First-principles data

With r²SCAN, we obtain for an arsenic atom occupying a palladium lattice site (AsPd) in L12 Pd3Ti (No. 221) (1 in 24) a lattice parameter a of 3.904 Å, an average bond length at the dopant site (12 nearest neighbors) of 2.790 Å and a volumetric strain based on volume per atom of 0.816 %.
Calculations on Si substituting for Ga in Pd7GaAs2 (I4/mmm) (1 in 5) with r²SCAN yield a lattice parameter a of 3.952 Å, a c lattice constant of 20.30 Å, an average bond length at the dopant site (12 nearest neighbors) of 2.749 Å and a volumetric strain based on volume per atom of -0.082 %.
With r²SCAN, we obtain for monoclinic AsBi2La4Te (No. 10) a lattice parameter a of 7.949 Å, a b of 4.592 Å, a c lattice constant of 7.981 Å, a D_calc of 7.106 g/cm³, an avg. NN distance rNN of 3.203 Å and an average bond length from La to its 6 closest atoms of 3.252 Å.
With r²SCAN, we obtain for a lead atom occupying a titanium lattice site (PbTi) in L12 Rh3Ti (1 in 8) a lattice parameter a of 3.842 Å, an average bond length at the dopant site (12 nearest neighbors) of 2.783 Å and a volumetric strain based on volume per atom of 1.697 %.
With r²SCAN+rVV10, we obtain for trigonal HfS2Se8Sn4 (No. 156) a lattice parameter a of 3.778 Å and a c lattice constant of 30.85 Å.
With GGA-PBEsol, we obtain for a (110)-cut slab of MoTiV2 (about 9 Å thick) a lattice parameter a of 4.317 Å, a b of 6.106 Å, an avg. NN distance rNN of 2.524 Å and a distance between the outermost atomic planes of 6.606 Å.
Calculations on tetragonal Co3Rh2 (No. 139) with GGA-PBEsol yield a lattice parameter a of 2.599 Å, a c lattice constant of 17.43 Å, a D_calc of 10.80 g/cm³, an avg. NN distance rNN of 2.487 Å and a separation of the closest pair of atoms of 2.430 Å.
Calculations on a tin atom occupying a gallium lattice site (SnGa) in rhombohedral AlGa2La4 (No. 166) (1 in 8) with r²SCAN yield a lattice parameter a of 5.312 Å, a c lattice constant of 25.89 Å, an average bond length at the dopant site (11 nearest neighbors) of 3.479 Å and a volumetric strain based on volume per atom of 1.702 %.
With r²SCAN, we obtain for an arsenic atom occupying an aluminum lattice site (AsAl) (site 3 of 3) in hexagonal Al5W (No. 182) (2.5% As) a lattice parameter a of 4.876 Å, a c lattice constant of 8.820 Å, an average bond length at the dopant site (12 nearest neighbors) of 2.806 Å and a volumetric strain based on volume per atom of 0.177 %.
Calculations on orthorhombic Mo3Se8Ti (No. 25) with r²SCAN+rVV10 yield a lattice parameter a of 3.336 Å, a b of 12.93 Å and a c lattice constant of 5.816 Å.
With r²SCAN, we obtain for a zinc atom occupying an aluminum lattice site (ZnAl) in orthorhombic Al2AsIn2P3 (No. 42) (1 in 8) a lattice parameter a of 8.057 Å, a b of 8.105 Å, a c lattice constant of 11.53 Å, an average bond length at the dopant site (4 nearest neighbors) of 2.406 Å and a volumetric strain based on volume per atom of -0.104 %.
Calculations on orthorhombic O4PtSn (No. 65) with r²SCAN yield a lattice parameter a of 6.540 Å, a b of 6.599 Å, a c lattice constant of 3.198 Å, a D_calc of 9.091 g/cm³, an avg. NN distance rNN of 2.010 Å and an average bond length from Sn to its 6 closest atoms of 2.054 Å.
Calculations on tetragonal Au3Ga4PdY2 (No. 115) with r²SCAN yield a lattice parameter a of 4.261 Å and a c lattice constant of 10.60 Å.
Calculations on Sr2Pt3Zn6 (P-62m) with r²SCAN yield a lattice parameter a of 7.764 Å, a c lattice constant of 4.143 Å, a D_calc of 8.851 g/cm³, an avg. NN distance rNN of 2.671 Å and a separation of the closest pair of atoms of 2.523 Å.
Calculations on PbCd5Se6 (R3) with HSE yield a lattice parameter a of 7.727 Å and a c lattice constant of 21.28 Å.
With GGA-PBEsol, we obtain for monoclinic Au2CuSn3 (No. 11) a lattice parameter a of 4.221 Å, a b of 5.420 Å and a c lattice constant of 11.33 Å.